According to PBE, ordered Ta₁.₅Nb₀.₅O₅ (space group Pm) has a shortest O–neighbor distance in the first coordination shell of 1.798 Å and a maximum distance from O to its first-shell neighbors of 2.239 Å.

According to SevenNet-l3i5 (machine-learned potential), TiZrCa₂O₆ (space group P4/mmm) has a minimum optical phonon frequency ω_min at the Γ point (imaginary modes negative) of -212.7 cm⁻¹.